Q: What does optB88-vdW on rev-vdW-DF2 geometries give for an ordered monolayer of the carboxylic acid C7H6O2 (R-COOH → RCOO* + ½ H2, R = phenyl) on clean Cu(100) (3.94 molecules per nm², 2 per cell) (remark: not checked against measurements; noisy by about 0.05 eV)?
A: The Φ_bare is 4.86 eV.

Task: estimate the RPBE result for a 3-atom W cluster on bare WC(0001), ending in W (unreacted with the surface) (remark: the same calculation in r2SCAN+rVV10 missed its lab check).
Answer: energy of the heaped or upright form less the flat-lying form 2.94 eV